amorphous SiO2 with 4.1 OH per nm², bis(tert-butylimido)bis(dimethylamido)molybdenum adsorbed on a full inhibitor layer of acetic acid (bound by AcOH + OH* → C2H3O2* + H2O; 3.4 per nm²), 1.45 nm² cell by HSE06-D3(BJ)//r2SCAN+rVV10 (remark: not checked against measurements; one patch of a glass that a learned potential made; the slab has a lower form) => molecular adsorption energy (negative if bound) -0.93 eV